Crystal; Space group; Case; Method; Remark; Result; measured
HfZrAsBr2; P3m1; -; r2SCAN+rVV10; -; E_form -1.30 eV per atom; -
CrB-type YSi; Cmcm; -; anisotropic Eliashberg theory in PBEsol; -; superconducting transition temperature from anisotropic Eliashberg theory 0.0 K; -
Na2Ti4O9; C2/m; -; r2SCAN; -; V/N 11.6 A^3/atom; -
beta-SrCN2; -; -; r2SCAN+rVV10; -; "conduction-band density of states effective mass 0.58 m0; electron effective mass in the lightest direction 0.52 m0; effective electron mass mn* in the direction of largest mass 0.76 m0; energy separation to the next conduction band at the CBM 3.43 eV; hole density-of-states effective mass 2.27 m0; hole effective mass in the lightest direction 0.63 m0"; -
BaAl2Te4; I422; -; r2SCAN+rVV10; -; "highest hole effective mass in any crystal direction 1.01 m0; hole density-of-states effective mass 1.02 m0; energy separation between the highest and second-highest valence bands at the VBM k-point 0.11 eV; smallest separation ΔE_min to the next band for near-edge hole states 0.00 eV"; -
Ba2AsCl; P3m1; -; r2SCAN+rVV10; -; E_form -2.00 eV per atom; -
RbNaS; P4/nmm; -; r2SCAN+rVV10; -; E_form -1.30 eV per atom; -
Pb3Zn17S17; P3m1; -; r2SCAN; -; "width of the photon-energy interval showing hyperbolic behaviour 0.12 eV; C*ab 5; CIELAB lightness 50; a* 1; CIELAB yellow-blue coordinate b* 5; lowest of the three principal plasma energies 0.00 eV"; -
CsSnBr3; I4/mcm; -; r2SCAN+rVV10; -; E_form -1.35 eV per atom; -
Pt4Ge; Cmmm; -; PBEsol; -; "ρ 17.85 g/cm³; density of states at the Fermi level 0.50 per eV per atom"; -
Sm2CoAlO6; P21/c; -; r2SCAN+U; -; "ρ 7.63 g/cm³; decomposition energy (negative if stable) -2 meV atom⁻¹"; -
YMnH8; I-4m2; -; r2SCAN; -; "highest Γ-point phonon frequency without LO–TO splitting 2006 1/cm; lowest optic-mode frequency ω_opt,min -126 1/cm"; -
SrICl3; R3m; -; r2SCAN+rVV10; -; theoretical band-gap energy 1.81 eV; -
TlIF6; R-3; -; r2SCAN+rVV10; -; E_form -1.71 eV per atom; -
CaCl2; Cmmm; -; HSE06; -; theoretical band-gap energy 6.07 eV; CaCl2 (Pnnm): band gap = 10.5 eV (single crystal, XPS and quantum yield)
Au2ZnAl; Fm-3m; -; r2SCAN; -; magnetic moment per atom 0.00 μB/atom; -
Li4FeAs2; Pma2; -; HSE06; -; magnetic moment per atom 0.00 μB/atom; -
LiHF2; R-3m; -; r2SCAN+rVV10; -; magnetic moment per atom 0.00 μB/atom; -
AgCdAl8; P4mm; -; r2SCAN; -; magnetic moment per atom 0.00 μB/atom; -
B2 TbMg; -; -; r2SCAN; -; "ρ 5.53 g/cm³; density of states at the Fermi level 1.37 per eV per atom"; -
MgGa2As2S4; P-3m1; -; HSE06; -; theoretical band-gap energy 1.72 eV; -
Th2SnH4; I4/mcm; -; r2SCAN; -; magnetic moment per atom 0.00 μB/atom; -
BaGe(BO3)2; R-3; compare: mixture; RPBE; -; "V0 (RPBE) 12.49 A^3/atom; energy of formation E_f at the RPBE level -2.200 eV per atom"; -
Li2Zn4O5; I-4; -; r2SCAN; -; conduction-band effective mass 0.32 m0; -
Sc2Ti3Al2C3; R-3m; -; a learned potential, on a structure that the potential relaxed and DFT didn't; -; "volume of the MLFF-optimized structure without DFT optimization 14.26 A^3/atom; E_f (MLIP energy and geometry, not DFT-relaxed) -0.657 eV per atom; machine-learned force field energy above the hull of competing phases (MLFF-optimised geometry, not optimised by DFT) 102 meV atom⁻¹"; -
Au2Be; I4/mmm; -; phonons alone in PBEsol, at 300 K; -; electron MFP at 300 K 13.3 nm; -
Ba2MoO4; I4/mmm; -; r2SCAN; -; V/N 15.7 A^3/atom; -
Ru3RhB6; P-6m2; compare: mixture; RPBE against the same mixture; -; RPBE formation energy with respect to the mixture of competing phases 38 meV atom⁻¹; -
distorted perovskite SrHfS3; -; -; r2SCAN; -; "ρ 5.28 g/cm³; decomposition energy (negative if stable) -21 meV atom⁻¹; energy of cohesion 5.50 eV per atom"; -
NaMgF3; Pm-3m; -; HSE06; without LO-TO splitting; highest-frequency Γ mode without LO–TO splitting 534 1/cm; -
In3AlSe4; R3m; -; r2SCAN+rVV10, averaged at 300 K; -; average hole effective mass 0.37 m0; -
Li4HfTe4; P2/m; -; r2SCAN; -; magnetic moment per atom 0.00 μB/atom; -